Within ωB97X-D3(BJ), gaseous BH(tBu)2⁺ (doublet, cation of: bis(tert-butyl)borane) is found to have a Hirshfeld charge on B of 0.19 e, a Hirshfeld partial charge on the terminal hydrogen bound to the central boron of -0.02 e, a least positive Hirshfeld charge on one tert-butyl ligand of 0.16 e, a most positive Hirshfeld charge on one tert-butyl ligand of 0.67 e, a Hirshfeld spin population on the B atom of 0.18 and a Hirshfeld spin population on the terminal H atom bonded to the central B of 0.02.
Within HSE06-D3(BJ)//r2SCAN+rVV10, the reaction GaCl2* + H* → GaCl* + HCl(g) (elimination from an adsorbed fragment; the group's Cl leaves with the other site's H) at two bonded surface atoms (Ga-H and N-GaCl2) on otherwise clean GaN(10-10) surface (1.32 nm² slab cell) (remark: not checked against measurements; the products lie above the transition state; the saddle covers only part of the step; the surface rearranged as it relaxed) is found to have an energy barrier of 0.64 eV and an overall reaction barrier, maximum energy rise from any state to a subsequent state, including product desorption of 1.95 eV.